DFT (r2SCAN) gives an La atom dissolved interstitially in amorphous Zn₂SiO₄ (charge +3, mean over cells' lowest sites) (remark: this method missed its lab check; a learned potential made the glass) a nearest-neighbor distance of La of 2.36 angstrom.